Simulation summary

Ta2P3 (P-6m2, No. 187), lattice fixed to that of Mo2P3 | r²SCAN | lowest zone-center optical phonon frequency (negative if imaginary): 115.3 cm⁻¹